crystal  space group  system  functional  remark  result
bixbyite In2O3  Ia-3  Se on O's site, charge 0, atom: O with 4 In at 2.14 to 2.28 Å, 2.8 Å from the defect  r2SCAN ΔSCF  such values missed their lab check  EB(O 1s) − EB(O 1s, perfect crystal) -0.32 eV; O 1s BE shift due to initial-state effects, relative to the perfect lattice -0.22 eV; core-hole screening component of the oxygen 1s XPS chemical shift vs. the defect-free crystal -0.10 eV
rutile SnO2  P42/mnm  Sb on Sn's site next to a vacancy of O, charge +1, atom: O with 2 Sn at 2.04 to 2.07 Å and 1 Sb at 2.13 Å, 2.1 Å from the defect  PBEsol ΔSCF on r2SCAN geometries  such values missed their lab check  EB(O 1s) − EB(O 1s, perfect crystal) 0.23 eV
InGaZnO4 (amorphous, quench rate = 3 K/ps)  -  O atom (neighbours Ga at 1.85 Å (which has 4 O), In at 2.02 Å (5 O), In at 2.13 Å (5 O)), defect-free, quenched sample 8  LAK ΔSCF on r2SCAN geometries  not checked against measurements; a learned potential made the glass  ΔBE(O 1s) relative to the O mean in the defect-free film 0.35 eV
W(110)/amorphous SiO2/W(110) with an excess of 1.8 O atoms nm⁻²  -  O atom (bonded to 2 Si at 1.62 to 1.64 Å with an angle of 130°; 4.7 Å into the amorphous SiO2 from the electrode's outer plane) in a stack  r2SCAN ΔSCF  atoms' shifts narrowly missed their lab check; one small model of the interface; the stack has a lower, rebuilt form; the shift's zero is unsure by a few tenths of an eV  O 1s BE shift (reference: mean peak position in amorphous SiO2, 3–5.5 Å from the metal) 0.08 eV
amorphous In-Ga-Zn oxide (In:Ga:Zn = 1:1:4)  -  O atom (neighbours Ga at 1.85 Å (which has 4 O), Zn at 2.01 Å (4 O), Zn at 2.01 Å (5 O), Zn at 2.03 Å (4 O)), defect-free, quenched sample 4  LAK ΔSCF on r2SCAN geometries  not checked against measurements; a learned potential made the glass  ΔBE(O 1s) relative to the O mean in the defect-free film 0.58 eV
bare Rh(111) surface  -  O atom (in C4MoO4; bonded to C; O-C 1.17 Å) of reacted Mo(CO)6 (split into C4MoO4 (on Rh) and 2 × CO (on Rh)), coverage 1.01 per nm²  r2SCAN ΔSCF on r2SCAN+rVV10 geometries  not checked against measurements; other products may be lower  O 1s XPS chemical shift (work function of the adsorbate-free surface added) from O bound to C in gas-phase molybdenum hexacarbonyl -3.69 eV; initial-state part of the O 1s shift (relative to O bonded to C in gaseous hexacarbonylmolybdenum, after adding the adsorbate-free surface's work function) -1.04 eV; final-state (screening) part of the O 1s shift (relative to O bonded to C in gaseous hexacarbonylmolybdenum, after adding the adsorbate-free surface's work function) -2.65 eV
amorphous 2:1:1 indium-gallium-zinc oxide  -  hydroxyl's O at interstitial H (charge +1)  HSE06 ΔSCF on r2SCAN geometries  a learned potential made the glass; without the cell's charged background, about 0.2 eV higher per unit of positive charge; some sites aren't minima in HSE06; some sites include a lasting rearrangement of the glass  mean O 1s binding energy of 27 sites minus that of all O atoms in the defect-free film 1.64 eV; lowest O 1s core-level shift among 27 sites, relative to the mean O 1s binding energy of the defect-free film 0.96 eV; maximum ΔEB(O 1s) over 27 sites, referenced to the mean for O in the defect-free film 2.37 eV; O 1s core-level shift (CLS) from the mean O 1s binding energy of the defect-free film, averaged over the 6 sites with 2 In and 1 Zn nearest neighbours 1.54 eV; site-averaged O 1s CLS in 3-fold indium coordination (7 sites, site BE minus mean O BE in the defect-free film) 1.87 eV; O 1s core-level shift (CLS) averaged over the 4 sites with 1 In, 1 Ga and 1 Zn as bonded neighbours, referenced to the mean O binding energy in the defect-free film 1.49 eV
film of Hf0.5Zr0.5O2 on SiO2-covered Si(001)  -  O atom (bonded to 2 Si at 1.65 to 1.66 Å with an angle of 139°; 2.6 Å from the defect's centre; 2.9 Å into the amorphous SiO2 from the Si/SiO2 interface at the channel's upper face) at an O vacancy (charge 0; 2.2 Å into the amorphous SiO2 from the Si/SiO2 interface at the channel's upper face) in a stack  r2SCAN ΔSCF on HSE06 geometries  atoms' shifts narrowly missed their lab check; one small model of the interface  ΔEB(O 1s) relative to the same atom in the defect-free system -0.39 eV
amorphous In-Zn oxide (In:Zn = 1:3)  -  hydroxyl's O at interstitial H (charge -1; with two electrons trapped on metals)  r2SCAN ΔSCF  a learned potential made the glass; without the cell's charged background, about 0.2 eV higher per unit of positive charge; most sites may ionize in a larger cell; some sites include a lasting rearrangement of the glass; most sites are probably less stable than at charge +1  mean O 1s binding energy of 16 sites minus that of all O atoms in the defect-free film 0.98 eV; lowest O 1s core-level shift among 16 sites, relative to the mean O 1s binding energy of the defect-free film 0.16 eV; maximum ΔEB(O 1s) over 16 sites, referenced to the mean for O in the defect-free film 1.75 eV; O 1s core-level shift (CLS) from the mean O 1s binding energy of the defect-free film, averaged over the 8 sites with 1 In and 2 Zn nearest neighbours 1.12 eV; site-averaged O 1s CLS in 3-fold zinc coordination (3 sites, site BE minus mean O BE in the defect-free film) 0.63 eV
p(2×1)-O/Mo(110) (0.5 ML, threefold hollow)  -  O atom (bonded to 3 Mo of the surface) of reacted N2O (split into N2 (on Mo) and O (on Mo)), coverage 0.89 per nm²  RPBE ΔSCF on r2SCAN+rVV10 geometries  not checked against measurements; other products may be lower  O 1s BE shift (after adding the work function of the surface without adsorbates, reference: O attached to N in N2O vapor) -6.61 eV
amorphous HfO2 on amorphous Al2O3  -  O atom (bonded to 1 Al at 1.80 Å and 2 Hf at 2.01 to 2.27 Å; 4.9 Å from the defect's centre; 1.6 Å into the amorphous HfO2 from the interface) at an O vacancy (charge 0; 1.0 Å into the amorphous Al2O3 from the interface) in a stack  r2SCAN ΔSCF on HSE06 geometries  atoms' shifts narrowly missed their lab check; one small model of the interface  ΔEB(O 1s) relative to the same atom in the defect-free system -0.07 eV
amorphous 3:1:2 indium-gallium-zinc oxide  -  O atom (of a hydroxyl; neighbours In at 2.12 Å (which has 5 O), In at 2.14 Å (5 O); H at 0.981 Å; 0.98 Å from the defect) at interstitial H (charge +1; as a hydroxyl; nearest metals In at 2.6 Å, In at 2.7 Å, In at 2.7 Å, Zn at 2.9 Å and Ga at 3.0 Å)  HSE06 ΔSCF on r2SCAN geometries  a learned potential made the glass; the structure isn't a minimum in HSE06; without the cell's charged background, about 0.2 eV higher per unit of positive charge  ΔBE(O 1s) relative to the O mean in the defect-free film 1.46 eV